Calculated properties

With PBEsol, we obtain for rhombohedral ordered Mg0.25Cd0.75S0.5Se0.5 (R3m) (biaxially strained by +2% in the (0001) plane, cell otherwise fixed) (remark: without LO-TO splitting) a maximum zone-center phonon frequency (no LO-TO splitting) of 281 1/cm.
Calculations on monoclinic SbScS2Te (Cm) with SevenNet-l3i5+D3(BJ) (machine-learned potential) yield a heat of formation of -1.03 eV/atom.
With vdW-DF-cx, we obtain for WOBr3 (C2/m) (+2% uniaxial strain along [100]) an average DOS within approximately ±0.2 eV of the Fermi level of 0.986 states/eV per atom, a strain energy per atom of 0.679 meV/atom and a uniaxial stress σ (positive in tension) of 0.395 GPa.
Calculations on cubic Ti3Ni (Pm-3n) with PET-OMat-S (machine-learned potential) (remark: without LO-TO splitting) yield a maximum zone-center phonon frequency (no LO-TO splitting) of 301 1/cm.